Simulation summary

With PBEsol, we obtain for Li2PbSiO4 (space group P3121, no. 152) a ρ of 5.612 g/cc, a mean nearest-neighbour distance of 1.847 Å, a cell parameter a of 5.060 Å, a unit-cell parameter c of 12.54 Å and an average Pb-site bond length (10 nearest neighbors) of 2.679 Å.

Calculations on HgZnTe2 (space group P-4m2) with PBEsol yield a ρ of 6.993 g/cc, a mean nearest-neighbour distance of 2.681 Å, a cell parameter a of 4.431 Å, a unit-cell parameter c of 6.303 Å and a shortest interatomic distance involving Hg of 2.801 Å.